DFT results

Task: estimate the transition-state theory on r²SCAN+rVV10 result for Pd (isolated adatom) on ZrO₂ (monoclinic, bare (-111) face) (remark: this method missed its lab check on barriers).
Answer: hopping rate per path in the second easiest direction at 25 °C 53 s⁻¹, hopping rate per path in the second easiest direction at 100 °C 8200 s⁻¹, hopping rate per path in the second easiest direction at 250 °C 2.6e+06 s⁻¹ and hopping rate per path in the second easiest direction at 400 °C 6.2e+07 s⁻¹